- gaseous Se(NH2)(OiPr), name: amido(isopropoxo)selenium: binary-encounter-Bethe (BEB) theory on G0W0 levels//ωB97X-D3(BJ) (remark: this method missed its lab check) peak total electron-impact ionization cross section 17.6 Å²
- gaseous TiMeCl2, name: dichloro(methyl)titanium: binary-encounter-Bethe (BEB) theory on G0W0 levels//ωB97X-D3(BJ) (remark: not checked against measurements) peak total electron-impact ionization cross section 13.8 Å², electron energy at the peak of the ionization cross section 70 eV